## Al(acac) adsorbed on Al-terminated θ-CuAl2(001) precovered with 10.9 O per nm², 1.46 nm² cell, acac: acetylacetonate
rev-vdW-DF2 results
remark: the surface itself rearranges; the layer rearranges into a lower form than its reference; may include a further rebuilding of the surface
shortest adsorbate-surface Al-Al bond length: 2.62 Å
longest carbon-carbon bond length in the adsorbate: 1.49 Å
adsorbate Al–O bond length: 1.78 Å
adsorbate C–O bond length: 1.31 Å

## Al(CH3)* on Al/Sc-terminated Al3Sc(111) precovered with 9.5 C*/nm², A = 1.16 nm²
rev-vdW-DF2 results
remark: the surface itself rearranges; the layer rearranges into a higher form than its reference, and a lower one may exist; the layer has a lower arrangement that the search missed; may include a further rebuilding of the surface
shortest adsorbate-surface Al-Al bond length: 2.65 Å
adsorbate Al–C bond length: 1.96 Å
adsorbate C–H bond length: 1.10 Å

## Al(C2H5)2Cl adsorbed on the (110) facet of Al3Ta with Al as the terminating layer
rev-vdW-DF2 results
remark: some starts fell apart, so it may be short-lived
shortest adsorbate-surface Al-Al bond length: 2.72 Å
shortest interfacial Al–Ta bond, adsorbate Al to surface Ta: 2.76 Å
shortest interfacial C–Al bond, adsorbate C to surface Al: 2.12 Å
shortest interfacial Cl–Al bond, adsorbate Cl to surface Al: 2.40 Å
maximum Al-C bond length within the adsorbate: 2.44 Å
longest carbon-carbon bond length in the adsorbate: 1.54 Å

## AlH(CH3)2 adsorbed on Al/Ni-terminated NiAl(110) precovered with 12.8 Al per nm², 0.94 nm² cell
rev-vdW-DF2 results
shortest adsorbate-surface Al-Al bond length: 2.77 Å
shortest interfacial H–Al bond, adsorbate H to surface Al: 1.71 Å
maximum Al-C bond length within the adsorbate: 1.98 Å
adsorbate Al–H bond length: 1.82 Å

## Al(acac)(CH3) adsorbed on Al-terminated RuAl(100), acac: acetylacetonate
rev-vdW-DF2 results
shortest adsorbate-surface Al-Al bond length: 2.63 Å
shortest interfacial Al–Ru bond, adsorbate Al to surface Ru: 2.73 Å
shortest interfacial O–Al bond, adsorbate O to surface Al: 1.86 Å
shortest interfacial C–Al bond, adsorbate C to surface Al: 2.20 Å
adsorbate Al–C bond length: 1.97 Å
longest carbon-carbon bond length in the adsorbate: 1.52 Å

## AlClI3 adsorbed on Al-terminated γ-TiAl(110)
rev-vdW-DF2 results
remark: a bond is so stretched that an adsorbate may be little more than its pieces
shortest adsorbate-surface Al-Al bond length: 2.74 Å
shortest interfacial Al–Ti bond, adsorbate Al to surface Ti: 2.83 Å
shortest interfacial Cl–Al bond, adsorbate Cl to surface Al: 2.32 Å
shortest interfacial Cl–Ti bond, adsorbate Cl to surface Ti: 2.66 Å
shortest interfacial I–Al bond, adsorbate I to surface Al: 2.80 Å
shortest interfacial I–Ti bond, adsorbate I to surface Ti: 3.22 Å

## adsorbed AlH2(N(CH3)2) on Al3Ti(110) with Al termination
rev-vdW-DF2 results
remark: some starts fell apart, so it may be short-lived
shortest adsorbate-surface Al-Al bond length: 2.70 Å
shortest interfacial Al–Ti bond, adsorbate Al to surface Ti: 2.80 Å
shortest interfacial N–Al bond, adsorbate N to surface Al: 2.01 Å
shortest interfacial H–Al bond, adsorbate H to surface Al: 1.75 Å
adsorbate Al–N bond length: 2.00 Å
adsorbate C–N bond length: 1.48 Å